Calculated properties

| crystal | symmetry | functional | remark | average volume per atom [Å3/atom] |
|---|---|---|---|---|
| PdCoMn | No. 107 | MACE-MPA-0 (machine-learned potential) | doubtful: it relaxed to a cell whose proportions differ from the given one's by over 8% | 13.4 |